We ran r2SCAN+rVV10 on the etch step (*N)3SiF + HF(g) + NH3(g) → (*N)2SiF2 + *NH + NH3(g) (HF breaking the Si-N back bond, with NH3 as the proton's relay) on amorphous Si3N4 with 4.3 NH2 and 4.3 NH per nm² (at the Si that starts bonded to F at 1.60, N at 1.73, N at 1.76 and N at 1.78 Å, whose 1.73 Å bond breaks, 1.16 nm² cell) (remark: not checked against measurements; one patch of a glass that a learned potential made; one site of one small amorphous model; the surface is metastable, as it has a lower form) and found that its co-adsorption energy of both molecules before reaction (negative if bound) is -1.57 eV and its reaction energy (from the separated reactants to the separated products, at the best site found) is -2.08 eV.
We ran LAK on r2SCAN geometries on an O atom (bonded to 2 In and 1 Ga at 1.88 to 2.26 Å) in amorphous In-Ga-Zn oxide (In:Ga:Zn = 4:2:3) (defect-free, quenched sample 6) (remark: such values missed their lab check; a learned potential made the glass) and found that its quadrupole coupling C_Q of ¹⁷O is 3.12 MHz.